Simulation summary

At the binary-encounter-Bethe (BEB) theory on G0W0 levels//ωB97X-D3(BJ) level, gaseous NbI3 (name: niobium triiodide) (remark: not checked against measurements) shows a peak total electron-impact ionization cross section of 22.0 Å² and an electron energy at the peak of the ionization cross section of 54 eV.
At the binary-encounter-Bethe (BEB) theory on G0W0 levels//ωB97X-D3(BJ) level, gaseous Mn(CO)3 (name: tricarbonylmanganese) (remark: not checked against measurements) shows a peak total electron-impact ionization cross section of 13.9 Å² and an electron energy at the peak of the ionization cross section of 94 eV.
According to binary-encounter-Bethe (BEB) theory on Hartree-Fock orbitals with an ωB97M-V threshold, gaseous ScH(tBu)2 (name: bis(tert-butyl)hydridoscandium) (remark: not checked against measurements) has a peak total electron-impact ionization cross section of 26.0 Å² and an electron energy at the peak of the ionization cross section of 72 eV.
According to binary-encounter-Bethe (BEB) theory on G0W0 levels//ωB97X-D3(BJ), gaseous W(CF3)F5 (name: pentafluoro(trifluoromethyl)tungsten) (remark: not checked against measurements) has a peak total electron-impact ionization cross section of 14.6 Å² and an electron energy at the peak of the ionization cross section of 118 eV.
At the binary-encounter-Bethe (BEB) theory on Hartree-Fock orbitals with an ωB97M-V threshold level, gaseous Si(iBu)Cl2 (name: dichloro(isobutyl)silicon) (remark: this method missed its lab check) shows a peak total electron-impact ionization cross section of 19.3 Å².
At the binary-encounter-Bethe (BEB) theory on G0W0 levels//ωB97X-D3(BJ) level, gaseous Zr(NEtMe) (name: (ethylmethylamido)zirconium) (remark: not checked against measurements; a ground state's spin is unsure) shows a peak total electron-impact ionization cross section of 18.9 Å² and an electron energy at the peak of the ionization cross section of 61 eV.
At the binary-encounter-Bethe (BEB) theory on G0W0 levels//ωB97X-D3(BJ) level, gaseous CHF2OCH3 (name: difluoromethyl methyl ether) (remark: this method missed its lab check) shows a peak total electron-impact ionization cross section of 8.68 Å².
According to binary-encounter-Bethe (BEB) theory on G0W0 levels//ωB97X-D3(BJ), gaseous SiCl(OMe)3 (name: chlorotrimethoxysilane) (remark: this method missed its lab check) has a peak total electron-impact ionization cross section of 19.8 Å².
According to binary-encounter-Bethe (BEB) theory on G0W0 levels//ωB97X-D3(BJ), gaseous RhCp2 (name: bis(cyclopentadienyl)rhodium) (remark: not checked against measurements) has a peak total electron-impact ionization cross section of 32.9 Å² and an electron energy at the peak of the ionization cross section of 70 eV.
At the binary-encounter-Bethe (BEB) theory on G0W0 levels//ωB97X-D3(BJ) level, gaseous Te(SH)2 (name: bis(sulfanyl)tellurium) (remark: this method missed its lab check) shows a peak total electron-impact ionization cross section of 14.4 Å².
According to binary-encounter-Bethe (BEB) theory on G0W0 levels//ωB97X-D3(BJ), gaseous GeF4 (name: germanium tetrafluoride) (remark: this method missed its lab check) has a peak total electron-impact ionization cross section of 6.90 Å².
According to binary-encounter-Bethe (BEB) theory on G0W0 levels//ωB97X-D3(BJ), gaseous Fe(CO)5 (name: pentacarbonyliron) (remark: not checked against measurements) has a peak total electron-impact ionization cross section of 18.3 Å² and an electron energy at the peak of the ionization cross section of 99 eV.
At the binary-encounter-Bethe (BEB) theory on G0W0 levels//ωB97X-D3(BJ) level, gaseous BF(OH)2 (name: fluorodihydroxyborane) (remark: this method missed its lab check) shows a peak total electron-impact ionization cross section of 6.40 Å².
According to binary-encounter-Bethe (BEB) theory on Hartree-Fock orbitals with an ωB97M-V threshold, gaseous GeClI2 (name: chlorodiiodogermyl radical) (remark: this method missed its lab check) has a peak total electron-impact ionization cross section of 16.3 Å².
At the binary-encounter-Bethe (BEB) theory on G0W0 levels//ωB97X-D3(BJ) level, gaseous GeH2(GeH3) (name: (germyl)dihydridogermanium) (remark: this method missed its lab check) shows a peak total electron-impact ionization cross section of 9.93 Å².
At the binary-encounter-Bethe (BEB) theory on Hartree-Fock orbitals with an ωB97M-V threshold level, gaseous GeMe3(OiPr) (name: isopropoxytrimethylgermane) (remark: this method missed its lab check) shows a peak total electron-impact ionization cross section of 21.3 Å².
At the binary-encounter-Bethe (BEB) theory on Hartree-Fock orbitals with an ωB97M-V threshold level, gaseous BF2(OH) (name: difluoro(hydroxy)borane) (remark: this method missed its lab check) shows a peak total electron-impact ionization cross section of 4.86 Å².
According to binary-encounter-Bethe (BEB) theory on G0W0 levels//ωB97X-D3(BJ), gaseous RhCp(vtms) (name: (cyclopentadienyl)(vinyltrimethylsilane)rhodium) (remark: not checked against measurements) has a peak total electron-impact ionization cross section of 39.5 Å² and an electron energy at the peak of the ionization cross section of 70 eV.
According to binary-encounter-Bethe (BEB) theory on G0W0 levels//ωB97X-D3(BJ), gaseous B(OMe)3 (name: trimethoxyborane) (remark: this method missed its lab check) has a peak total electron-impact ionization cross section of 15.8 Å².
According to binary-encounter-Bethe (BEB) theory on G0W0 levels//ωB97X-D3(BJ), gaseous InPhCl2 (name: dichloro(phenyl)indium) (remark: this method missed its lab check) has a peak total electron-impact ionization cross section of 24.4 Å².
According to binary-encounter-Bethe (BEB) theory on G0W0 levels//ωB97X-D3(BJ), gaseous AlMe2(NEt2) (name: (diethylamido)dimethylaluminium) (remark: this method missed its lab check) has a peak total electron-impact ionization cross section of 24.3 Å².
According to binary-encounter-Bethe (BEB) theory on Hartree-Fock orbitals with an ωB97M-V threshold, gaseous As(NH2) (name: amidoarsenic) (remark: this method missed its lab check; a ground state's spin is unsure) has a peak total electron-impact ionization cross section of 6.69 Å².
At the binary-encounter-Bethe (BEB) theory on G0W0 levels//ωB97X-D3(BJ) level, gaseous GaCpMe2 (name: (cyclopentadienyl)dimethylgallium) (remark: this method missed its lab check) shows a peak total electron-impact ionization cross section of 22.3 Å².
According to binary-encounter-Bethe (BEB) theory on G0W0 levels//ωB97X-D3(BJ), gaseous GeH2Me2 (name: dimethylgermane) (remark: this method missed its lab check) has a peak total electron-impact ionization cross section of 10.9 Å².
At the binary-encounter-Bethe (BEB) theory on G0W0 levels//ωB97X-D3(BJ) level, gaseous Zn(OEt)2 (name: diethoxozinc) (remark: this method missed its lab check) shows a peak total electron-impact ionization cross section of 17.8 Å².
At the binary-encounter-Bethe (BEB) theory on G0W0 levels//ωB97X-D3(BJ) level, gaseous Mn(OH)2 (name: dihydroxomanganese) (remark: not checked against measurements) shows a peak total electron-impact ionization cross section of 8.13 Å² and an electron energy at the peak of the ionization cross section of 95 eV.
At the binary-encounter-Bethe (BEB) theory on G0W0 levels//ωB97X-D3(BJ) level, gaseous Me2NNH2 (name: 1,1-dimethylhydrazine) (remark: this method missed its lab check) shows a peak total electron-impact ionization cross section of 11.3 Å².
According to binary-encounter-Bethe (BEB) theory on G0W0 levels//ωB97X-D3(BJ), gaseous TaBr2 (name: tantalum dibromide) (remark: not checked against measurements; a ground state's spin is unsure) has a peak total electron-impact ionization cross section of 14.4 Å² and an electron energy at the peak of the ionization cross section of 59 eV.
At the binary-encounter-Bethe (BEB) theory on G0W0 levels//ωB97X-D3(BJ) level, gaseous TaCl4Br (name: bromotetrachlorotantalum) (remark: not checked against measurements) shows a peak total electron-impact ionization cross section of 21.9 Å² and an electron energy at the peak of the ionization cross section of 68 eV.
At the binary-encounter-Bethe (BEB) theory on G0W0 levels//ωB97X-D3(BJ) level, gaseous Ir(CO)(PMe3) (name: carbonyl(trimethylphosphine)iridium) (remark: not checked against measurements) shows a peak total electron-impact ionization cross section of 25.3 Å² and an electron energy at the peak of the ionization cross section of 69 eV.
According to binary-encounter-Bethe (BEB) theory on G0W0 levels//ωB97X-D3(BJ), gaseous Rh(allyl) (name: (allyl)rhodium) (remark: not checked against measurements) has a peak total electron-impact ionization cross section of 17.5 Å² and an electron energy at the peak of the ionization cross section of 68 eV.
At the binary-encounter-Bethe (BEB) theory on Hartree-Fock orbitals with an ωB97M-V threshold level, gaseous MgBr(OH) (name: bromo(hydroxo)magnesium) (remark: this method missed its lab check) shows a peak total electron-impact ionization cross section of 8.49 Å².